First-principles data

Crystal  Space group  Case  expt.  Method  Remark  Result
HfSHCl  R3m  -  -  r2SCAN+D3(BJ)  -  hole mass (harmonic mean over directions) 0.856 m_e
NaIn3As2Se2  P-4m2  same cell size and shape as CuIn3As2Se2  -  DFT-PBEsol  -  hole mass (harmonic mean over directions) 0.188 m_e
SnPtS3Se  Pm  -  -  DFT (LDA)  -  hole mass (harmonic mean over directions) 0.696 m_e
MgCdSSe  R3m  -  -  r2SCAN+SOC  -  hole mass (harmonic mean over directions) 0.454 m_e
NaBa2O6Br  Fm-3m  -  -  DFT-PBEsol  doubtful  hole mass (harmonic mean over directions) 1.805 m_e
K2MgCl2Br2  I4/mmm  -  -  DFT-PBEsol  -  hole mass (harmonic mean over directions) 1.685 m_e
Be4Mg2SeTe5  Cm  at p = 1 GPa  -  DFT-PBEsol  doubtful  hole mass (harmonic mean over directions) 0.379 m_e
HgSe  P3221  +2.4% uniaxial strain along [1-100], other dimensions held  unstrained HgSe (zinc blende, F-43m): hole mass = 0.78 m_e  DFT-PBEsol  doubtful: two programs disagree under PBEsol  hole mass (harmonic mean over directions) 2.292 m_e
TaIrCuIn  F-43m  -  -  WC  doubtful: the gap is so narrow that the bands may be inverted  hole mass (harmonic mean over directions) 0.775 m_e
BaHfSb2O8  C2/m  -  -  DFT-PBEsol  doubtful  hole mass (harmonic mean over directions) 3.192 m_e
C10H14O4Pt  P-1  at 2 GPa  -  rev-vdW-DF2  doubtful  hole mass (harmonic mean over directions) 1.757 m_e
MgCN2  R-3m  -3% uniaxial strain along [0001], other dimensions held  -  DFT-PBEsol  -  hole mass (harmonic mean over directions) 1.139 m_e; energy relative to the unstrained cell 11.93 meV/atom; uniaxial stress, positive in tension -11.91 GPa